Calculated properties

compound & system & theory & remark & ΔE$_{a}$ vs Ti self-diffusion, vacancy hop (barrier difference − binding) [eV] \\
\hline
Ge atom occupying an Ti site in amorphous TiB$_{2}$ & mean value over the sites sampled & PBEsol on r2SCAN geometries & not checked against measurements; a learned potential made the glass; some hops end in hardly any well; other atoms move most in some hops; some hops differ from the host atom's; sites were chosen for an easy hop of the host's atom & -1.01 \\
Ga on Ti's site in amorphous Ru50Ti50 & mean over sites & RPBE on r2SCAN geometries & the same calculation in r2SCAN missed its lab check; a learned potential made the glass; only 1 site gave a value; sites were chosen for an easy hop of the host's atom & -0.15 \\
Li on Ti's site in amorphous TiSi & mean over sites & r²SCAN & not checked against measurements; a learned potential made the glass; only 2 sites gave a value; sites were chosen for an easy hop of the host's atom & -0.76 \\
Pd atom occupying an Ti site in amorphous TiB$_{2}$ & mean value over the sites sampled & PBEsol on r2SCAN geometries & not checked against measurements; a learned potential made the glass; some hops end in hardly any well; some hops differ from the host atom's; sites were chosen for an easy hop of the host's atom & -0.93 \\